DFT results

Formula	Symmetry	Functional	E_form [eV/atom]
Hg3CdF8	Pm-3m	r²SCAN	-1.83
LiCuSnS3	P21/m	r²SCAN	-0.69
CuNa2Rb3P2	P63/mmc	r2SCAN+rVV10	-0.39
Ga4Co5La2	Fmmm	r²SCAN	-0.26
RhLa4Sb	C2/c	r²SCAN	-0.76
Zn5Cu2Ir2	P-1	r²SCAN	-0.19
Ni2ScY2	C2/m	r²SCAN	-0.32
Cs2PaIBr5	I4mm	r2SCAN+rVV10	-1.88
BaCu2As2O8	P-1	r2SCAN+U	-1.64
La6Ge2AsTe3	C2/m	r2SCAN+rVV10	-1.65
IrY3Ge3	C2/m	r²SCAN	-0.99
Pt6Ni5Mn	Cmmm	r²SCAN	-0.23
ScCo6P4	P-6m2	r²SCAN	-0.71
Ba2CuAs2O8	P-1	r2SCAN+U	-2.11
Ba2PtBi5	I4mm	r2SCAN+rVV10	-0.57
Zn2PdSr2	C2/m	r²SCAN	-0.42
C6H5N3O	P21/c	r2SCAN+rVV10	-0.18
RuCs2Br2F4	Fmmm	r2SCAN+rVV10	-2.15
LaMgPbH	P4/nmm	r²SCAN	-0.66
Zn4Rh4La3	Immm	r²SCAN	-0.63
Pt2PdTi2	P4/mbm	r²SCAN	-0.85
SnGa2Pd8	C2/m	r²SCAN	-0.51
Ba2MgMo4O22Se4	P1	r2SCAN+U	-1.84
MnNiRb2Se4	Fddd	r2SCAN+rVV10	-0.88
IrTa3Zr2	P63/mmc	r²SCAN	-0.41
SnBiSr2Se5	Cmc21	r2SCAN+rVV10	-1.25
LaSc(PO4)2	P-3m1	r²SCAN	-3.17
TlRb2CsBr4	P2/m	r2SCAN+rVV10	-1.72
NbRh2Au	Pmmn	r²SCAN	-0.40
CuCa2Ge2Si	Fmmm	r²SCAN	-0.58
KPdCl3	C2/m	r2SCAN+rVV10	-1.30
Sn2P2Se6	Pc	r2SCAN+rVV10	-0.30